mBEEF gives Sn$_{2}$GaIn$_{6}$ (space group No. 12) a calculated E$_{g}$ of 0.00 eV.
r2SCAN+SOC gives a neutral Au-on-Pt antisite (next to 4 Cu and 8 Pt) in Pt4AuCu (space group P4/mmm) (24-atom cell) an average DOS within approximately ±0.4 eV of the Fermi level of 0.872 states/eV per atom.
DFT-LDA predicts that the point defect Hg$_\text{In}$ (site 1 of 2) in Al$_{5}$In$_{2}$As$_{7}$ (space group No. 160) (1 in every 6 substituted) (remark: doubtful: it includes the strain energy of another functional's geometry) has an energy of substitution of 1.06 eV.
DFT (PBEsol) predicts that the neutral point defect V$_\text{Mn}$ in post-perovskite manganese metagermanate (30-atom simulation cell) (remark: not the ground state) has a maximum local spin moment of 4.202 Bohr magnetons.
PBEsol+U predicts that the neutral point defect Be$_\text{P}$ (site 2 of 4) in beryllium diphosphide (space group No. 14) (24-atom simulation cell) (remark: doubtful) has a net spin magnetic moment per cell of 0.332 Bohr magnetons and a maximum local spin moment of 0.057 Bohr magnetons.
hybrid DFT (HSE06) gives AlZn$_{4}$Pd$_{5}$ (space group No. 123) an average DOS within approximately ±0.2 eV of the Fermi level of 0.255 states/eV per atom.
HSE12s gives Cd$_{3}$Mg$_{2}$S$_{4}$Se(11$\bar{2}$0) surface (space group No. 160) (6.2 Å thick film) a calculated E$_{g}$ of 3.13 eV.
DFT (PBEsol) predicts that Mo$_{2}$W$_{2}$Ta(10$\bar{1}$1) surface (space group No. 166) (11.2 Å thick film) has a specific surface energy of 3.92 J m-2.
PET-OMat-S (machine-learned potential) predicts that Ni$_{4}$Co$_{3}$Fe(11$\bar{2}$0) surface (space group No. 160) (4.9 Å thick film) has a specific surface energy of 2.41 J m-2.
hybrid DFT (HSE06) gives SnAg$_{4}$(101) surface (space group No. 87) (7.1 Å thick film) (remark: doubtful: it includes the strain energy of another functional's geometry) a specific surface energy of 0.79 J m-2.
r2SCAN+rVV10 predicts that the point defect Fe$_\text{Cr}$ in GaCrTa (space group No. 12) (1 in every 12 substituted) (remark: doubtful) has an average DOS within approximately ±0.4 eV of the Fermi level of 0.686 states/eV per atom, a spin polarisation in the vicinity of the Fermi level of 1.28 %, a net spin magnetic moment per cell of 4.303 Bohr magnetons and a maximum local spin moment of 2.400 Bohr magnetons.
PET-MAD-S 1.6 (machine-learned potential) gives RbFr$_{4}$Br$_{5}$(010) surface (space group No. 71) (7.3 Å thick film) a specific surface energy of 0.09 J m-2.